At the PBEsol level, the band of the Ru-C stretch of CH bonded to two C and Ru (2 modes per cell) at the reacting site after the step O-H* + Ru(EtCp)(dmpd) → O-Ru(EtCp)* + Hdmpd (dmpd = 2,4-dimethylpentadienyl) on hydroxylated m-HfO2(-111) with 2.3 terminal and 2.3 bridging OH groups per nm² (computational cell 1.3 nm² in area) (remark: such values missed their lab check in r2SCAN+rVV10; the product may have lower forms) shows an intensity-weighted centroid of the harmonic frequencies of 430 1/cm.

According to r2SCAN+rVV10, the band of the Si-O stretch of OH bonded to Si (mixed with the motion of the slab's own bonds; 4 modes per cell) at the reacting site after the step O-H* + SiMe3Cl → O-SiMe2Cl* + CH4 on α-cristobalite SiO2(101) with 4.9 single silanols per nm² (1.6 nm² cell) (remark: such values missed their lab check in r2SCAN+rVV10; the product may have lower forms) has an intensity-weighted centroid of the harmonic frequencies of 971 1/cm and a harmonic band position after H → D exchange of 943 1/cm.

At the r2SCAN+rVV10 level, the band of the O-H stretch of hydrogen-bonded OH bonded to Si (one mode per cell) at the reacting site after the step O-Si(SiCl3)Cl2* + H2O → O-Si(SiCl3)Cl(OH)* + HCl (earlier: Si2Cl6 binds at O-H and loses Cl as HCl; SiCl3 = trichlorosilyl) on amorphous InGaZnO4 surface model (OH coverage = 6.9 nm⁻²) (computational cell 1.2 nm² in area) (remark: such values missed their lab check in r2SCAN+rVV10; one small patch, and a learned potential made the glass; the product may have lower forms) shows a harmonic vibrational frequency of 3100 1/cm and a harmonic band position after H → D exchange of 2264 1/cm.

According to r2SCAN+rVV10, the band of the Si-N stretch of NH2 bonded to Si (2 modes per cell) at the reacting site after the step N-H* + HfCl4 → N-HfCl3* + HCl on Si(100)-(2×1), with one NH2 and one H on each dimer, and every NH2 on the same side of the row (1.2 nm² cell) (remark: the product may have lower forms) has an intensity-weighted centroid of the harmonic frequencies of 805 1/cm and a harmonic band position after H → D exchange of 763 1/cm.

At the r2SCAN level, a manganese dopant on a gallium site paired with a sulfur dopant on a nitrogen site in wurtzite GaN (charge 0, Cs symmetry, local vibrational mode: the highest of 3, in a phonon gap) (remark: its lab check passed, but had no case like this) shows a harmonic frequency of 413 1/cm and a harmonic vibrational wavenumber after ³²S → ³⁴S isotopic substitution at the S atom of the defect of 404 1/cm.

According to rev-vdW-DF2, the band of the C-H stretch of CH2 bonded to C and two Mo (the lower in wavenumber of 2 such; one mode per cell) at the reacting site after the step Et* → CH2=CH2* + H* (earlier: Et is adsorbed alone) on bare Mo(110) (1.1 nm² cell) (remark: such values missed their lab check in r2SCAN+rVV10; the product may have lower forms) has a harmonic vibrational frequency of 2589 1/cm.